| Formula | Functional | Result |
|---|---|---|
| HfS2(0001) [P-3m1] covered by ZnF2(110) [P4_2/mnm], lattice match 2 | r2SCAN+rVV10 with HSE06 band edges | barrier height for holes going from ZnF2 to HfS2 -3.40 eV; barrier height for electrons going from HfS2 to ZnF2 0.905 eV |
| WN(10-10) [P-6m2]/BaSe(100) [Fm-3m] junction | r2SCAN+rVV10 | shortest interatomic distance across the interface 2.84 Å; interface dipole 1.38 eV |